Computed values

CaCdPH (space group R-3m), in the CaZnPH lattice by DFT (r2SCAN) → shear modulus (Hill average) 47.53 GPa, Young's modulus (Hill average) 121.5 GPa, elastic constant C11 174.4 GPa, elastic constant C12 81.33 GPa, elastic constant C13 57.69 GPa
Sn5CdTe6 (space group C2/m), [010] axis strained uniaxially by +3% by DFT (r2SCAN) → lattice constant a 7.687 Å, lattice constant b 13.81 Å, lattice constant c 7.690 Å, density 6.377 g/cm³, mean distance to the nearest neighbour 3.128 Å, shortest distance from Te to its first shell of neighbours 3.074 Å
SrSbAsO6 (space group P-31c) by DFT (PBEsol) → shear modulus (Hill average) 53.70 GPa, Young's modulus (Hill average) 138.3 GPa, highest zone-centre vibration of the computed cell 713.1 cm⁻¹, median energy of the optical transitions 9.412 eV, energy relative to the P312 order -1.390 meV/atom, Poisson's ratio (Hill average) 0.288
BaCdO2 (space group P4/nmm) by mTASK → median energy of the optical transitions 9.274 eV
MnCo3Ga2 (space group P-3m1) by BEEF-vdW (remark: doubtful: it includes the strain energy of another functional's geometry) → energy of formation -0.2 eV per atom
CuCNS (space group P63mc), -4.5% uniaxial strain along [11-20], other dimensions held by DFT (r2SCAN) → mean electron mass 0.72 electron masses
Co5CuAl4 (space group P4/mmm) by DFT (r2SCAN) → elastic constant C13 127.2 GPa, elastic constant C33 264.9 GPa, elastic constant C44 155.0 GPa, largest spin moment on one atom 1.113 μB, Poisson's ratio (Hill average) 0.303
Rh5Ag (space group Cmmm) by DFT (r2SCAN) → volume 14 Å³ per atom
trifluorophosphine sulfide (space group Pmn21), at 6 gigapascals by HSE06+D3 → mean electron mass 0.61 electron masses
Ca2Cu2Zn (space group Immm) by DFT (r2SCAN) → density 4.380 g/cm³, mean distance to the nearest neighbour 2.731 Å, lattice constant a 4.251 Å, lattice constant b 5.366 Å, lattice constant c 9.062 Å, mean distance from the Cu site to its 4 nearest neighbours 2.595 Å
Mg2Zn5STe6 (space group Cm), in the Mg2Cd5STe6 lattice by PBE0-1/3 → calculated smallest direct gap 2.805 eV
Hf3Ti2In3 (space group Immm) by HSEsol+SOC → density of states within about 0.2 eV of the Fermi level 0.535 states/eV per atom
Rb2SBr4 (space group I4/mmm), +1.5% [100]/[001] shear strain by rMS-RPBEl → calculated smallest direct gap 2.401 eV
NaBaTiBiO6 (space group F-43m), +0.5% biaxial strain in the (001) plane by SCAN+rVV10 (remark: doubtful) → hole mass (harmonic mean over directions) 1.328 m_e
PdBi (space group Pmma) by rev-vdW-DF2 → density of states within about 0.2 eV of the Fermi level 0.559 states/eV per atom
U2NiZnSn2 (space group P-6m2), +1% equibiaxial strain in (0001) by PBEsol+SOC → net moment 0.8 μB per atom